DFT results

formula	symmetry	theory	result
ScRuGe	P6̄2m, #189	r2SCAN+rVV10	crystal density 7.58 g/cm³; formation energy ΔE_cp relative to the most competing phases -125 meV atom⁻¹; cohesive energy 5.85 eV atom⁻¹; N(E_F) 0.27 per eV per atom
Sc₈Te	P6̄2m, #189	r2SCAN+rVV10	crystal density 3.72 g/cm³; formation energy ΔE_cp relative to the most competing phases 11 meV atom⁻¹; cohesive energy 4.33 eV atom⁻¹; N(E_F) 0.96 per eV per atom
ZrNiGe2	P4/nmm	DFT-r2SCAN	crystal density 7.58 g/cm³; cohesive energy 5.12 eV atom⁻¹; N(E_F) 0.537 per eV per atom
La₄Ge₃	I4̄3d, #220	r2SCAN+rVV10	crystal density 6.29 g/cm³; formation energy ΔE_cp relative to the most competing phases -47 meV atom⁻¹; cohesive energy 5.14 eV atom⁻¹; N(E_F) 0.03 per eV per atom
Cu₃₂Hg₁₅SnO₆₄	I4̄, #82	r2SCAN+U	crystal density 8.34 g/cm³; formation energy ΔE_cp relative to the most competing phases 71 meV atom⁻¹; N(E_F) 0.11 per eV per atom
Hf₇ZrO₁₆	P1̄, #2	DFT-r2SCAN	crystal density 9.55 g/cm³; formation energy ΔE_cp relative to the most competing phases 0 meV atom⁻¹; cohesive energy 7.78 eV atom⁻¹
Mg2CdS3	Cc	r2SCAN+rVV10	crystal density 3.06 g/cm³; formation energy ΔE_cp relative to the most competing phases 39 meV atom⁻¹; cohesive energy 3.72 eV atom⁻¹
Sb3Te2	R-3m	r2SCAN+rVV10	crystal density 6.58 g/cm³; formation energy ΔE_cp relative to the most competing phases 37 meV atom⁻¹; cohesive energy 2.71 eV atom⁻¹; N(E_F) 0.55 per eV per atom